Q: What does r²SCAN+DMFT at 600 K with a fixed double counting give for DyFe2Co9 (P4/mbm) (remark: 4f levels left out)?
A: The light transmittance τv (metal film, thickness 10 nm, DMFT) is 21 %, the calculated paramagnetic-state gap in the dynamical mean-field theory calculation of optical properties is 0.0 eV, the ∫σ_DMFT(ω)dω/∫σ_band(ω)dω for ħω below 0.5 eV is 78 %, the α_DMFT(λ = 5000 nm) is 34.6 per μm, the reflectivity at 5000 nm (DMFT) is 87 % and the share of incident solar energy absorbed by a flat surface in DMFT is 31 %.

Task: estimate the r²SCAN result for SrV2O6 (Pnma).
Answer: G 45 GPa and Young modulus 116 GPa